Computed values

Crystal, Case, Theory, Remark, Change in the mean electrostatic potential at MoSe2's atoms relative to the polar layer's [V]
1L-MoSe2 on polar 1L-Ga2Se3 (α-In2Se3 type), "2×2 on √3×√3 cells, rotated by 30°, the polar layer strained to fit, as the polar layer's dipole switches from away from MoSe2 to toward it", rev-vdW-DF2 with spin-orbit coupling, not checked against measurements, 0.969